Task: estimate the optB86b-vdW result for ordered Sb$_2$S$_{1.5}$Te$_{1.5}$ (C2/m, no. 12) (+2% (001) biaxial strain).
Answer: energy relative to the unstrained structure 3.976 meV/atom and mean in-plane stress σ$_∥$ (positive = tensile) 1.071 GPa

Q: What does MACE-MPA-0 (machine-learned potential) give for wurtzite MgO (+1.5% (11-20) biaxial strain)?
A: The energy relative to the unstrained structure is 3.033 meV/atom and the mean in-plane stress σ$_∥$ (positive = tensile) is 2.702 GPa.

Q: What does PW91 give for the tin lead germanide SnPbGe$_2$ (P-4m2, no. 115) (-1.5% (110) biaxial strain, out-of-plane dimension fixed)?
A: The energy relative to the unstrained structure is 3.885 meV/atom and the mean in-plane stress σ$_∥$ (positive = tensile) is -1.408 GPa.

Task: estimate the PBEsol result for CuInPI (I2$_1$2$_1$2$_1$, no. 24) (+1.5% (100) biaxial strain).
Answer: energy relative to the unstrained structure 1.647 meV/atom and mean in-plane stress σ$_∥$ (positive = tensile) 0.708 GPa

Q: What does PBE+D3(BJ) give for HfSSe (P2/m, no. 10) (+1.5% (100) biaxial strain)?
A: The energy relative to the unstrained structure is 4.169 meV/atom and the mean in-plane stress σ$_∥$ (positive = tensile) is 2.188 GPa.

Q: What does PET-MAD-S 1.6 (machine-learned potential) give for Cs2LiGaH4F2 (C2/m) (-2% uniaxial strain along [001])?
A: The energy relative to the unstrained structure is 1.196 meV/atom and the uniaxial stress (tension positive) is -1.167 GPa.

Task: estimate the revPBE+D3 result for Cd$_3$F$_2$Br$_2$Cl$_2$ (Fmmm, no. 69) (+2% [010] uniaxial strain, lateral dimensions fixed).
Answer: energy relative to the unstrained structure 1.452 meV/atom and uniaxial stress (tension positive) 0.755 GPa

Task: estimate the PBE result for SrSnO3 (Imma) (+0.8% uniaxial strain along [100]).
Answer: energy relative to the unstrained structure 0.492 meV/atom and uniaxial stress (tension positive) 1.629 GPa